Calculated properties

PtS6Ta2 (C2/m, #12), nanosheet, layer count 2 by DFT (r2SCAN) => workfunction 5.7 eV
CoCu (R-3m, #166) by EAM (force field) => GH 57.06 GPa, VRH-averaged elastic modulus E 150.8 GPa, elastic stiffness coefficient c11 246.3 GPa, elastic stiffness coefficient c12 104.1 GPa, elastic stiffness coefficient c13 78.02 GPa, elastic stiffness coefficient c33 255.8 GPa
beta-B2Mo (R-3m, #166), point defect Hf_Mo, substitution level 1/8 by SOGGA11 (remark: doubtful: it includes the strain energy of another functional's geometry) => substitution energy -0.7 eV
fluorite-type In2Pt, point defect Na_Pt, substitution level 1/8 by MACE-MPA-0 (machine-learned potential) => substitution energy 2.6 eV
Mn3Ni (I4/mmm, #139) by MEAM (force field) => mean atomic volume 12 Å³ per atom
B4InN4P (R3m, #160), point defect As_P, 25% As substitution by r2SCAN+SOC => D(E) averaged from about 0.4 eV below to about 0.4 eV above EF 0.127 states/eV per atom
AsC2Hf4Se (P-6m2, #187), (11-20) slab, slab thickness = 8.5 Å by HSEsol => theoretical bandgap energy 0.0 eV
Ti6TeSe (Pm-3) by LDA+SOC (remark: doubtful: it includes the strain energy of another functional's geometry) => E_f -0.4 eV/atom